First-principles data

Compound, Space group, System, Theory, Result
La3Sn, Pm-3m, -, r²SCAN, bulk modulus 45 GPa
rhombohedral C3 Hf4 N1, R3̄m, +1.2% biaxial strain in the (11-20) plane, PBEsol, "density of states within about 0.2 eV of the Fermi level 0.156 states/eV per atom; energy relative to the unstrained cell 6.091 meV/atom; mean in-plane stress, positive in tension 6.725 GPa"